Calculated properties

| formula | system | functional | remark | avg. bond length (stretching bonds) [angstrom] |
|---|---|---|---|---|
| hydroxylated m-HfO2(-111) (2.3 terminal OH and 2.3 μ-OH per nm²) | band of the O-H stretch of OH bonded to Hf and Zr (one mode per cell) at the reacting site after the step O-H* + ZrCl4 → O-ZrCl3* + HCl, supercell cross-section 1.3 nm² | GGA-PBEsol | the product may have lower forms | 0.975 |